[r2SCAN meta-GGA] PrRh2Ge2 (I4/mmm): vibrational Helmholtz free energy at 50 K = 30 meV per atom, vibrational Helmholtz free energy at 100 K = 26 meV per atom, vibrational Helmholtz free energy at 200 K = 7 meV per atom, vibrational Helmholtz free energy at 298 K = -24 meV per atom, vibrational Helmholtz free energy at 600 K = -159 meV per atom, vibrational Helmholtz free energy at 1000 K = -399 meV per atom
[r2SCAN meta-GGA] Sr2Cu(PO4)2 (C2/m), at a temperature of 300 K: phonon frequency at 50% of cumulative κ_lat (grain size 100 nm) = 72 1/cm, phonon frequency at 90% of cumulative κ_lat (grain size 100 nm) = 247 1/cm